Compound, Space group, Case, Functional, Remark, Result, lab value
MgZn4SeTe4, Imm2, -, DFT-PBE, -, directional harmonic mean hole mass ⟨1/m_h*⟩⁻¹ 0.231 m0; G_Hill 19.88 GPa; VRH-averaged elastic modulus E 51.70 GPa, -
aluminum indium phosphide (AlIn3P4), "P-43m, No. 215", -, DFT-PBEsol, -, "directional harmonic mean hole mass ⟨1/m_h*⟩⁻¹ 0.220 m0; G_Hill 35.13 GPa; VRH-averaged elastic modulus E 90.58 GPa; E_mix (ref. AlP and InP, both F-43m) 7.602 meV/atom; Poisson's ratio (Voigt–Reuss–Hill average) 0.289; Vickers hardness (empirical model) 5.305 GPa", -
scandium aluminum nitride (Sc3Al2N5), "Immm, No. 71", -, DFT (LDA), -, directional harmonic mean hole mass ⟨1/m_h*⟩⁻¹ 0.411 m0, -
calcium cadmium chloride (CaCdCl4), "C2/m, No. 12", -, PBE+D3, doubtful, directional harmonic mean hole mass ⟨1/m_h*⟩⁻¹ 1.242 m0, -
cristobalite SiO2, "P41212, No. 92", -, DFT-r2SCAN, -, directional harmonic mean hole mass ⟨1/m_h*⟩⁻¹ 1.872 m0, -
Al4In4ScY3N12, "P3m1, No. 156", -, DFT-r2SCAN, -, "directional harmonic mean hole mass ⟨1/m_h*⟩⁻¹ 0.726 m0; E_mix (ref. ScInAlN3 and YInAlN3, both P3m1) 6.973 meV/atom", -
strontium hafnium zirconium oxide (Sr4Hf3ZrO12), "P4/m, No. 83", -, DFT-r2SCAN, doubtful, directional harmonic mean hole mass ⟨1/m_h*⟩⁻¹ 2.507 m0, -
Ba2Sr2HfZr3O12, P4mm, -, DFT-PBEsol, doubtful, directional harmonic mean hole mass ⟨1/m_h*⟩⁻¹ 1.201 m0, -
ZrHfCaSrO6, "I-4, No. 82", -, DFT-PBE, -, directional harmonic mean hole mass ⟨1/m_h*⟩⁻¹ 1.070 m0, -
AlScGaInO6, "Cm, No. 8", -, DFT-PBE, -, directional harmonic mean hole mass ⟨1/m_h*⟩⁻¹ 1.915 m0, -
sodium tantalum niobium oxide (Na2TaNbO6), "R3, No. 146", -, DFT-PBE, doubtful, directional harmonic mean hole mass ⟨1/m_h*⟩⁻¹ 3.266 m0, -
lithium gold iodide (LiAuI4), "P21/c, No. 14", "isolated sheet, layer count 2", PBE+D3(BJ), -, directional harmonic mean hole mass ⟨1/m_h*⟩⁻¹ 0.748 m0, -
LuScTaNbO8, P2, -, DFT-PBEsol, doubtful, directional harmonic mean hole mass ⟨1/m_h*⟩⁻¹ 2.181 m0, -
InAl5P4As2, "Cm, No. 8", -, DFT-PBEsol, -, "directional harmonic mean hole mass ⟨1/m_h*⟩⁻¹ 0.351 m0; E_mix (ref. In3P2As and Al3P2As, both Cm) 11.57 meV/atom", -
Ga4Al2Se3S3, -, isolated sheet, DFT (LDA), doubtful, directional harmonic mean hole mass ⟨1/m_h*⟩⁻¹ 3.261 m0, -
rock-salt LiBr, "Fm-3m, No. 225", -, DFT-PBE, -, directional harmonic mean hole mass ⟨1/m_h*⟩⁻¹ 1.103 m0; G_Hill 16.08 GPa; VRH-averaged elastic modulus E 40.11 GPa; C11 42.90 GPa; C12 18.18 GPa; C44 19.18 GPa, "shear modulus 14.7 GPa (rock salt, 300 K, Hill average of single-crystal elastic constants, ultrasonic pulse), Young's modulus 37.67 GPa (NaCl structure, polycrystal, 298 K, Voigt-Reuss-Hill average of single-crystal constants, from single-crystal elastic constants), C11 39.4 GPa (rocksalt), C12 18.9 GPa (NaCl type, single crystal, 300 K, adiabatic), C44 19.1 GPa (single crystal, 298 K)"
monoclinic GaTe, C2/m, -, GLLB-SC, -, directional harmonic mean hole mass ⟨1/m_h*⟩⁻¹ 0.376 m0, hole mass 1.34 m_e (monoclinic)
Al4P3As, "Amm2, No. 38", -, DFT-PBE, -, directional harmonic mean hole mass ⟨1/m_h*⟩⁻¹ 0.311 m0, -
indium gallium aluminum oxide (InGa2AlO6), "Cm, No. 8", -, r²SCAN+D4, -, directional harmonic mean hole mass ⟨1/m_h*⟩⁻¹ 2.816 m0, -
KH2OBrCl2, Pc, -, DFT-PBEsol, doubtful, directional harmonic mean hole mass ⟨1/m_h*⟩⁻¹ 3.295 m0, -
Ga4In2P3As3, "P1, No. 1", -, DFT-PBE, -, directional harmonic mean hole mass ⟨1/m_h*⟩⁻¹ 0.119 m0, -
ZrHfP2Cl2, "Pm, No. 6", -, PBE+D3(BJ), doubtful, directional harmonic mean hole mass ⟨1/m_h*⟩⁻¹ 1.430 m0, -
magnesium tin bromide (MgSn2Br6), "P-31m, No. 162", -, vdW-DF-C09, -, directional harmonic mean hole mass ⟨1/m_h*⟩⁻¹ 0.471 m0, -
AlSc2GaB2N6, "Cm, No. 8", -, DFT-PBEsol, doubtful, directional harmonic mean hole mass ⟨1/m_h*⟩⁻¹ 0.771 m0, -
scandium tantalum niobium oxide (Sc2TaNbO8), "C222, No. 21", -, DFT-r2SCAN, doubtful, directional harmonic mean hole mass ⟨1/m_h*⟩⁻¹ 1.937 m0, -
Na6B2Se5S, "P1, No. 1", -, r²SCAN+D3(BJ), -, "directional harmonic mean hole mass ⟨1/m_h*⟩⁻¹ 1.488 m0; E_mix (ref. Na3BS3 and Na3BSe3, both C2/c) 1.471 meV/atom", -
In4TeSeS2, "Pm, No. 6", "isolated sheet, layer number N = 1", r²SCAN+D4, -, directional harmonic mean hole mass ⟨1/m_h*⟩⁻¹ 0.281 m0, -
SnHfGeSi3N8, "Pm, No. 6", -, DFT-PBEsol, doubtful, directional harmonic mean hole mass ⟨1/m_h*⟩⁻¹ 1.388 m0, -
MgSiO3, "C2/m, No. 12", -, PBE+D4, -, directional harmonic mean hole mass ⟨1/m_h*⟩⁻¹ 2.708 m0, -
Sb2Se3, Pnma, "sheet, 1 layer", DFT (LDA), -, directional harmonic mean hole mass ⟨1/m_h*⟩⁻¹ 0.641 m0, -
BiK6SbS8, "Cm, No. 8", -, PBE+D3, doubtful, "directional harmonic mean hole mass ⟨1/m_h*⟩⁻¹ 1.680 m0; E_mix (ref. K3SbS4 and K3BiS4, both Cmc21) 0.280 meV/atom", -
mercury aluminum indium telluride (Hg2AlIn3Te8), "C2, No. 5", -, PBE+D3(BJ), -, directional harmonic mean hole mass ⟨1/m_h*⟩⁻¹ 0.159 m0, -